CuCl(110) facet, ligand transfer Cl* + HI → I* + HCl, which hands I to a top Cu atom (originally bonded to 3 Cl), 1.60 nm² cell | r²SCAN+rVV10 (remark: the whole slab distorted, so it may not be the real surface) | bond distance of the new I–Cu bond in the final state 2.53 angstrom
amorphous ternary oxide containing gallium and zinc in a mole ratio of 1 to 5, O atom (bonded to 4 Zn; 2.41 Å from the defect) at an O vacancy (charge 0; the missing O was bonded to 1 Ga and 3 Zn; nearest metals Ga at 1.5 Å, Zn at 1.6 Å, Zn at 2.7 Å, Zn at 2.8 Å and Zn at 3.1 Å) | HSE06 on r²SCAN geometries (remark: such values missed their lab check; a learned potential made the glass) | C_Q (e²qQ/h) of ¹⁷O -3.30 MHz
clean (110) surface of tungsten, one impact of a neutral 75 eV Ar atom, incident along the normal, aimed at a point 0.1 Å from the highest W atom, on a line that passes 0.10 Å from W at the top and 1.48 Å from W 2.1 Å below the top, slab at 0 K, at the moment of the greatest force on the projectile | r²SCAN molecular dynamics (remark: one trajectory, not a mean) | net force on the projectile 240.5 eV/Å | projectile–nearest W distance 1.23 angstrom | instantaneous penetration depth of the projectile from the topmost host atom (negative above it) -1.17 angstrom | E_kin of the projectile 3.38 eV
amorphous InGaZnO4 with 6.9 OH/nm², band of the rock of CH3 bonded to Sn (the lower in wavenumber of 2 such; 3 modes per cell) at the reacting site before the step O-SnMe3* + H2O → O-SnMe2(OH)* + CH4 (earlier: SnMe4 binds at O-H and loses Me as CH4), 1.2 nm² cell | rev-vdW-DF2 (remark: not checked against measurements; one small patch, and a learned potential made the glass) | out-of-plane IR intensity per cell 1.7 km/mol
amorphous phase of In-Ga-Zn-O with 10:1:1 cation stoichiometry, O atom (bonded to 4 In; 3.48 Å from the defect) at interstitial H (charge +1; as a hydroxyl; nearest metals In at 2.7 Å, In at 2.7 Å, In at 2.7 Å, In at 3.2 Å and In at 3.2 Å) | HSE06 on r²SCAN geometries (remark: such values missed their lab check; a learned potential made the glass; the structure isn't a minimum in HSE06) | C_Q (e²qQ/h) of ¹⁷O 2.66 MHz
tantalum nitride (TaN) (P-6m2, hexagonal), Ge diffusing by the vacancy mechanism, on N's site, paired with a vacancy of N | optB86b-vdW on r²SCAN geometries (remark: the same calculation in r2SCAN missed its lab check; may not be converged with the cell's size) | E_a for diffusion at constant c_v 3.80 eV
aluminum nitride (AlN), Mg-for-Al substitution (Mg_Al), net spin 1 μB at charge 0 and 0 μB at charge -1 | DFT-HSE06 (remark: such values missed their lab check) | effective phonon energy ħΩ in charge state 0, along the 0/-1 configuration coordinate 53 meV | Franck–Condon shift d_FC in charge state -1, from the geometry of charge state 0 0.80 eV | Huang–Rhys factor on the q = -1 potential energy surface, starting from the q = 0 structure 11 | effective phonon energy ħΩ in charge state -1, along the 0/-1 configuration coordinate 65 meV | emission linewidth at 0 K for electron capture by the 0 charge state 0.60 eV
C interstitial at the asymmetric Σ27 (1 -4 1)/(-11 -4 5) grain boundary in fcc Ir (35.4° misorientation), site ranked 18 of 148 from the most stable by a learned potential, 1.06 solute atoms per nm² | DFT-PBEsol (remark: not checked against measurements) | energy of segregation from the most favorable bulk Ir site (negative for exothermic segregation) -1.60 eV